Calculated properties

We ran rVV10 on tellurium disulfide in C2 (+6.75% shear strain between [001] and [010]) (remark: doubtful: it relaxed to a cell whose proportions differ from the given one's by over 8%) and found that its lowest optical phonon frequency at Γ (imaginary shown as negative) is 129.1 cm^-1. We ran PBEsol on AgK2Cs3Sb2 in R-3m and found that its lowest optical phonon frequency at Γ (imaginary shown as negative) is 34.50 cm^-1, its mean electronic dielectric constant ε_∞ is 7.242 and its mean long-wavelength refractive index is 2.691. We ran HSE06 on Bi2Mg4O in I4/mmm and found that its lowest optical phonon frequency at Γ (imaginary shown as negative) is 65.36 cm^-1. When PbGeSi6 in Cm is calculated with MACE-MPA-0 (machine-learned potential), the lowest optical phonon frequency at Γ (imaginary shown as negative) is 64.10 cm^-1.